Calculated properties

| Crystal | Symmetry | Functional | Result |
|---|---|---|---|
| NbMnCo₄ | #216 | r2SCAN meta-GGA | EFG tensor eigenvalue Vzz for Nb 0.00 ×10²¹ V/m²; EFG tensor eigenvalue Vzz for Mn 0.00 ×10²¹ V/m²; EFG tensor eigenvalue Vzz for Co -5.44 ×10²¹ V/m²; EFG asymmetry parameter η at the Co site 0.00; unsigned quadrupole coupling constant (QCC) of Co 55.3 MHz; highest Co NQR frequency 11.8 MHz |
| AgMgAlCl6 | P-31c | r2SCAN meta-GGA | EFG tensor eigenvalue Vzz for Ag -1.50 ×10²¹ V/m²; EFG asymmetry parameter η at the Ag site 0.00; EFG tensor eigenvalue Vzz for Mg 0.27 ×10²¹ V/m²; EFG asymmetry parameter η at the Mg site 0.00; unsigned quadrupole coupling constant (QCC) of Mg 1.30 MHz; highest Mg NQR frequency 0.391 MHz |